Simulation summary

When the splitting of adsorbed H2 into 2 adsorbed hydrogen atoms on the ruthenium (0001) surface bearing 2.5 acetylacetonate groups per square nanometer (1.59 nm² cell, acac: acetylacetonate) is calculated with optB88-vdW//rev-vdW-DF2 (remark: not checked against measurements), the reaction energy relative to isolated adsorbed species, without coadsorbate interactions is -0.71 eV.
We ran optB88-vdW//rev-vdW-DF2 on the surface reaction CH3(a) → CH2(a) + H(a) on Mo(110) with CH3 preadsorbed at 7.1 nm⁻² (A = 1.12 nm²) (remark: not checked against measurements; the layer rearranges into a higher form than its reference, and a lower one may exist) and found that its reaction energy relative to isolated adsorbed species, without coadsorbate interactions is -0.27 eV.